Compound	Symmetry	Case	Functional	Remark	ΔE_sub [eV]
rock-salt lanthanum monotelluride	Fm-3m	I atom occupying a Te lattice site, 1 in 16	SevenNet-l3i5 (machine-learned potential)	-	0.86
In5IrLa	P4/mmm	Ag atom occupying an Ir lattice site, 1 in 4	PET-MAD-S 1.6 (machine-learned potential)	-	1.27
ReWO6	P4/mmm	vanadium atom occupying a Re lattice site, 1 in 4	DFT-PBE	doubtful: it includes the strain energy of another functional's geometry	-0.66
orthorhombic MgSiN2	Pna21	C substituting for N (site 1 of 2), 1 in 16	DFT (LDA)	-	4.94
Hf2CO	R-3m	Ta substituting for Hf, 1 in 14	DFT-PBE	doubtful: it includes the strain energy of another functional's geometry	1.36
GeSi2C2Sn	I-4m2	Bi substituting for Ge, 1 in 5	DFT-PBEsol	-	2.20
rutile stannic oxide	-	In atom occupying a Sn lattice site, 1 in 8	DFT (LDA)	doubtful: it includes the strain energy of another functional's geometry	2.42
BiLiCl6	R-3	Na atom occupying a Li lattice site, 1 in 4	DFT-PBE	-	-0.11
CrMo3N4	P-3m1	In atom occupying a Cr lattice site, 1 in 4	BLYP	doubtful: it includes the strain energy of another functional's geometry	3.83
Sn4CuAg11	Fmm2	As atom occupying a Sn lattice site (site 1 of 2), 1 in 8	DFT-PBE	-	0.40
MoCSi	I4mm	As substituting for C, 1 in 9	MACE-MPA-0 (machine-learned potential)	-	-0.89
Ge7Si	R3m	P substituting for Ge (site 3 of 7), 1 in 28	DFT-PBEsol	doubtful	0.34
MoPt2Si3	Pmc21	Sb substituting for Si (next to 1 Mo, 5 Pt and 2 Si), 1 in 12	r2SCAN+SOC	doubtful: it includes the strain energy of another functional's geometry	1.66
HfZrTi2O8	Cmm2	Bi substituting for Hf, 1 in 4	DFT-PBEsol	doubtful: two programs disagree under PBEsol	8.10
ordered TaAs0.5P0.5	Imm2	Si atom occupying a P lattice site, 1 in 9	DFT-PBE	-	1.36
ordered MgS0.5Se0.5	P-4m2	I atom occupying a Se lattice site, 1 in 8	DFT (r2SCAN)	doubtful	2.54
ordered Mg0.4Zn0.6O	R-3m	Ag atom occupying a Zn lattice site (site 2 of 2), 1 in 12	PET-OMat-S (machine-learned potential)	-	3.27
ordered Sn0.25Si0.25Ge0.5	Pm	In atom occupying a Si lattice site (site 1 of 3), 1 in 6	PET-OMAD-S (machine-learned potential)	-	0.37
Hf2ZrCN2	P3m1	S substituting for C, 1 in 4	DFT-PBE	doubtful: it includes the strain energy of another functional's geometry	0.89
c-hafnium(IV) nitride	-	C atom occupying a N lattice site, 1 in 16	DFT (r2SCAN)	doubtful: it includes the strain energy of another functional's geometry	3.64
FeScGe	P31m	Ru atom occupying a Fe lattice site, 1 in 9	rev-vdW-DF2	doubtful: it includes the strain energy of another functional's geometry	-0.48
YScAl4N6	Cm	C substituting for N (site 2 of 4), 1 in 18	DFT-PBE	doubtful: it includes the strain energy of another functional's geometry	4.27
Hf3As2S3	P-62m	Ge atom occupying an As lattice site, 1 in 6	PET-OMat-S (machine-learned potential)	-	1.22
rock-salt zirconium mononitride	-	Hf atom occupying a Zr lattice site, 1 in 16	AM05	doubtful: it includes the strain energy of another functional's geometry	-0.07
titanium disilicide (TiSi2)	C2/c	Al atom occupying a Si lattice site (12-fold site), 1 in 20	DFT (LDA)	doubtful: it includes the strain energy of another functional's geometry	0.22
ordered HfS0.5Se1.5	P3m1	I atom occupying a S lattice site, 1 in 4	SevenNet-l3i5+D3(BJ) (machine-learned potential)	-	0.59
Mo4SeS3Te4	-	Ta atom occupying a Mo lattice site (next to 2 S, 1 Se and 3 Te) in a sheet, 1 in 16	DFT (r2SCAN)	doubtful: it includes the strain energy of another functional's geometry	-0.54
ZnGaAlO4	Imma	Li substituting for Zn, 1 in 4	AM05	doubtful: it includes the strain energy of another functional's geometry	1.20
IrZr2	I4/mcm	Cu atom occupying an Ir lattice site, 1 in 8	PET-OMAD-S (machine-learned potential)	-	1.57
3R-tungsten disulphide	R3m	As atom occupying a S lattice site (site 1 of 2), 1 in 24	r2SCAN+rVV10+SOC	doubtful: it includes the strain energy of another functional's geometry	2.11
MgCuP	Pnma	Ni substituting for Cu, 1 in 8	revPBE	doubtful: it includes the strain energy of another functional's geometry	-0.31
Ge2As2Te5	P-3m1	Ga atom occupying a Ge lattice site, 1 in 8	rev-vdW-DF2	doubtful	-0.24